Computed values

Calculations on (SBrF2)(BF4) [Cm] (element: S, hole: whole) with r2SCAN, with a whole hole yield a position of the first maximum in the first derivative of the full-core-hole S K-edge XAS spectrum of 2476.2 eV, an energy of the first absorption maximum at the sulfur K edge in the full-core-hole (FCH) approximation of 2476.6 eV, an absorption cross-section at the first S K-edge peak with a full core hole of 1.149 Mb and a photon energy of the most intense S 1s NEXAFS resonance with a full core hole of 2476.6 eV.